{"formula": "OH-terminated α-quartz SiO₂(0001) (geminal silanols, 9.7 OH/nm²)", "case": "etch step (*O)2SiF2 + ClF3(g) → (*O)SiF3 + *OClF2 (ClF3 breaking the Si-O back bond), periodic slab with a lateral area of 1.44 nm²", "xc": "r²SCAN+rVV10", "remark": "not checked against measurements", "energy of adsorption before reaction (negative = favourable) [eV]": -0.64, "ΔE (separated reactants → product) [eV]": 0.27}